DFT results

DFT-PBEsol predicts that trigonal SnSi5 (11-20) (P3m1) (4.0 Å film with H-terminated surfaces) has an electron affinity of 3.1 eV.